Calculated properties

Ag2ZnMgCs2Se4 (space group C222) by LDA → ΔH_mix relative to CsMgAgSe2 (Cmme) and CsZnAgSe2 (Cmme) -1.809 meV atom⁻¹